DFT results

r2SCAN+rVV10 predicts that ReNaO2F4 in P-42_1m, #113 has a net magnetization of 0.00 μB/atom.
GGA-PBEsol gives PbCuSr in P6_3/mmc, #194 a net magnetization of 0.00 μB/atom.
r²SCAN predicts that KOCN in Ima2, #46 has a net magnetization of 0.00 μB/atom.
r2SCAN+rVV10 predicts that CsPO2S in P-1, #2 has a net magnetization of 0.00 μB/atom.
r2SCAN+rVV10 gives AsF3 in P212121 a net magnetization of 0.00 μB/atom.
r2SCAN+rVV10 gives Sn3Se2S4 in P-3m1, #164 a net magnetization of 0.00 μB/atom.
r2SCAN+rVV10 predicts that PaLaN2Se in Cm, #8 has a net magnetization of 0.00 μB/atom.
r²SCAN gives NiYCaH5 in I4mm, #107 a net magnetization of 0.00 μB/atom.
r²SCAN gives orthorhombic perovskite CrLaO3 a net magnetization of 0.00 μB/atom.
r²SCAN gives LiGeCl3 in P6_3, #173 a net magnetization of 0.00 μB/atom.
r2SCAN+rVV10 predicts that NaTe in Cmcm, #63 has a net magnetization of 0.00 μB/atom.
r²SCAN gives TlGe3TeI5 in P3m1, #156 a net magnetization of 0.00 μB/atom.
HSE06+D3 gives HgBaBO3 in C2/m, #12 a net magnetization of 0.00 μB/atom.
GGA-PBE gives PdLi2Se2 in Immm, #71 a net magnetization of 0.00 μB/atom.
r²SCAN gives Zr2PN in P63/mmc a net magnetization of 0.00 μB/atom.
r²SCAN predicts that NiZrS2 in P3m1 has a net magnetization of 0.00 μB/atom.
r2SCAN+D4 predicts that GaF in P4/nmm, #129 has a net magnetization of 0.00 μB/atom.
optB88-vdW predicts that NbHfTe in P4/nmm, #129 has a net magnetization of 0.00 μB/atom.
r²SCAN gives D023 ZnCu3 a net magnetization of 0.00 μB/atom.
r²SCAN gives PbAg3SeI3 in R3m, #160 a net magnetization of 0.00 μB/atom.
r²SCAN gives Li2SeCl6 in P-31m, #162 a net magnetization of 0.00 μB/atom.
r²SCAN gives YPTe in Pnma, #62 a net magnetization of 0.00 μB/atom.
GGA-PBE predicts that LuRh3B2 in P6/mmm has a net magnetization of 0.00 μB/atom.
r²SCAN predicts that MgGeAs in Cmcm, #63 has a net magnetization of 0.00 μB/atom.